Simulation summary

[r2SCAN meta-GGA] InGaF6 in R-3: m_e* = 0.51 mₑ